First-principles data

r2SCAN run on Ca6In2NF (space group Fm-3m) finished: formation enthalpy = -1.22 eV atom⁻¹
r2SCAN run on LiBaSrMg2AlN4 (space group P21/m) finished: formation enthalpy = -0.91 eV atom⁻¹
r2SCAN run on Cd3Al2Si3O12 (space group No. 230) finished: formation enthalpy = -2.62 eV atom⁻¹
r2SCAN run on Ba4Ge3O10 (space group No. 5) finished: formation enthalpy = -2.55 eV atom⁻¹
r2SCAN run on Li4RhH5 (space group I4/m) finished: formation enthalpy = -0.45 eV atom⁻¹
r2SCAN run on Ca17CuMo6O35F (space group No. 1) finished: formation enthalpy = -2.88 eV atom⁻¹
r2SCAN+rVV10 run on Ir2Sb2TeS (space group No. 4) finished: formation enthalpy = -0.30 eV atom⁻¹
r2SCAN+rVV10 run on monoclinic vanadium ditelluride finished: formation enthalpy = -0.45 eV atom⁻¹